Computed values

Compound  Case  Functional  Remark  Result
amorphous HfO2 with 6.7 OH per nm²  reaction [C4H9O3P]H* + Hf(NEtMe)4 → [C4H9O3P]Hf(NEtMe)3* + HNEtMe (Hf(NEtMe)4 = tetrakis(ethylmethylamido)hafnium) at a full inhibitor layer of butylphosphonic acid (bound by BuPO3H2 + OH* → PC4H10O3* + H2O; 3.3 per nm²), less one molecule per cell,, 1.19 nm² cell, gas at 10 Pa  transition-state theory on optB88-vdW//r²SCAN+rVV10  not checked against measurements; an unconfirmed saddle; one patch of a glass that a learned potential made; other bonds change too; with estimated vibrations  log10 of the backward rate constant (s⁻¹) at 250 °C 9.9
a-Al$_{2}$O$_{3}$ (7.2 OH/nm²)  reaction [C6H13S]* + MoCl5 → Cl* + [C6H13S]MoCl4 at a full inhibitor layer of hexanethiol (bound by HexSH + OH* → C6H13S* + H2O; 4.5 per nm²), less one molecule per cell,, in-plane cell area 1.11 nm², pressure of the gas 10 Pa  transition-state theory on r²SCAN+rVV10  not checked against measurements; a higher saddle may lie on the way; from a constrained structure, not a true saddle; in the adsorbed product the ligand only bridges to the surface; one patch of a glass that a learned potential made; the products lie above the transition state; the slab has a lower form; the top may be a constrained point on the way into the layer; with estimated vibrations  log10 of the backward rate constant (s⁻¹) at 400 °C 5.2
clean molybdenum (110) surface  reaction MoO2Cl2 → MoOCl2* + O* at a full inhibitor layer of trichloro(propyl)silane (bound by Si(nPr)Cl3 → SiC3H7* + 3 Cl*; 2.0 per nm²), in-plane cell area 1.54 nm², pressure of the gas 10 Pa  transition-state theory on optB88-vdW//r²SCAN+rVV10  not checked against measurements; its electronic state is in doubt; the inhibitors move aside, over an unknown barrier; with estimated vibrations  log10 of the backward rate constant (s⁻¹) at 400 °C 11.6; log₁₀ of the forward reaction rate per surface site (s⁻¹) at 400 °C, back reaction ignored 4.2
bare W(110)  reaction MoOCl4 → MoOCl3* + Cl* at a full inhibitor layer of butylphosphonic acid (bound by BuPO3H2 → PC4H10O3* + ½ H2; 5.4 per nm²), less one molecule per cell,, 1.48 nm² cell, gas at 10 Pa  transition-state theory on optB88-vdW//r²SCAN+rVV10  not checked against measurements; a product has no bond to the surface, and might desorb; each molecule is taken to wait as the bound ion; the inhibitors move aside, over an unknown barrier; the reference layer relaxed to a lower form; with estimated vibrations  log10 of the backward rate constant (s⁻¹) at 400 °C 4.6